{"compound": "Co3IrRu3", "space_group": "No. 156", "method": "PET-OMat-S (machine-learned potential)", "modulus of rigidity (Hill average) [GPa]": 131.7, "VRH Young's modulus [GPa]": 334.4, "C11 [GPa]": 448.1, "C12 [GPa]": 155.8, "C13 [GPa]": 133.3, "C33 [GPa]": 438.5}
{"compound": "MnCuGa", "space_group": "P63/mmc", "system": "(11-20) surface, 8.2 Å film", "method": "HSE06", "workfunction [eV]": 4.6}
{"compound": "LiTl", "space_group": "Pm-3m", "method": "HSE06", "calculated band gap [eV]": 0.0}
{"compound": "Al2Ga5Sb7", "space_group": "No. 1", "system": "neutral V_{Sb} center (site 1 of 4), pure-element reservoirs, 28-atom supercell", "method": "HSE06", "remark": "doubtful: it includes the strain energy of another functional's geometry", "E_f [eV]": 3.7}
{"compound": "Al2NiSc", "space_group": "No. 63", "system": "(001) slab, film thickness 13.3 Å", "method": "GAM", "remark": "doubtful: it includes the strain energy of another functional's geometry", "surface energy σ [J m⁻²]": 2.5}
{"compound": "AlWTi2", "space_group": "No. 225", "method": "AM05", "electronic DOS in a window of about ±0.2 eV centered on the Fermi energy [states/eV per atom]": 0.700, "avg. Fermi velocity v_F [10⁵ m/s]": 3.167}
{"compound": "La2MgN2", "space_group": "No. 139", "system": "(101) slab, film thickness 10.8 Å", "method": "r²SCAN+SOC", "electronic DOS in a window of about ±0.2 eV centered on the Fermi energy [states/eV per atom]": 0.483}
{"compound": "Cr23C6", "space_group": "Fm-3m", "system": "Mn substituting for Cr (3-fold site), 1 in 23", "method": "MS-B86bl", "remark": "doubtful: the cell isn't fully relaxed", "electronic DOS in a window of about ±0.4 eV centered on the Fermi energy [states/eV per atom]": 0.811}